Simulation summary

When NpBr2Cl2 (Cmmm) is calculated with r2SCAN+rVV10, the mean electron effective mass is 15.00 m_e.

When NH4MnF3 (Pnma) is calculated with r2SCAN+U, the mean electron effective mass is 0.52 m_e.

We ran DFT-r2SCAN on Cs2Cu2P6O18·8H2O (P-1) and found that its mean electron effective mass is 11.00 m_e.

We ran r2SCAN+rVV10 on C10H22MgO2 (C2/c) and found that its mean electron effective mass is 2.70 m_e.

We ran DFT-r2SCAN on SrLa4ON4 (I4/m) and found that its mean electron effective mass is 0.50 m_e.

When Na3Li2TcO6 (C2/m) is calculated with DFT-r2SCAN, the mean electron effective mass is 2.20 m_e.

We ran r2SCAN+rVV10 on CrTa2S6 (C2/m) and found that its mean electron effective mass is 1.20 m_e.

We ran DFT-r2SCAN on BaSnPoO6 (P312) and found that its mean electron effective mass is 0.63 m_e.

We ran DFT-r2SCAN on AgNb3O8 (Ibam) and found that its mean electron effective mass is 1.80 m_e.

We ran DFT-r2SCAN on Y2MgGeO6 (R-3) and found that its mean electron effective mass is 1.80 m_e.

We ran DFT-r2SCAN on Na3P3O6N3H3·H2O (C2) and found that its mean electron effective mass is 0.53 m_e.

When Ag4Br3Cl (Pmmn) is calculated with r2SCAN+rVV10, the mean electron effective mass is 0.26 m_e.

We ran r2SCAN+rVV10 on C4H12Cu3N20 (P-1) and found that its mean electron effective mass is 9.80 m_e.

We ran r2SCAN+U on SrMg14FeO16 (Pmmm) and found that its mean electron effective mass is 0.37 m_e.

When rubidium calcium bromide (Pnma) is calculated with r2SCAN+rVV10, the mean electron effective mass is 0.36 m_e.

We ran DFT-r2SCAN on CsK(H6TeO6)(SO4) (P21/c) and found that its mean electron effective mass is 1.00 m_e.

When Sn2SeS (Pmc21) is calculated with r2SCAN+rVV10, the mean electron effective mass is 0.26 m_e.

When AgAu2O4 (I41/a) is calculated with DFT-r2SCAN, the mean electron effective mass is 4.20 m_e.

When Cs3HIBr (P21/m) is calculated with r2SCAN+rVV10, the mean electron effective mass is 0.69 m_e.

When C6H14O (C2/m) is calculated with r2SCAN+rVV10, the mean electron effective mass is 1.10 m_e.

When K4PtO4 (C2/m) is calculated with DFT-r2SCAN, the mean electron effective mass is 34.00 m_e.

We ran r2SCAN+rVV10 on K2MgSnTe4 (I-42m) and found that its mean electron effective mass is 0.41 m_e.

We ran r2SCAN+rVV10 on Cs2TlInBr6 (Fm-3m) and found that its mean electron effective mass is 0.31 m_e.

We ran DFT-r2SCAN on alpha-copper(II) iodate and found that its mean electron effective mass is 10.00 m_e.